GFN1-xTB (tight binding) predicts that ordered Si3.5Ge1.5C2 (R3m, rhombohedral) (at 0.5 GPa) has an electronic DOS in a window of about ±0.4 eV centered on the Fermi energy of 0.263 states/eV per atom.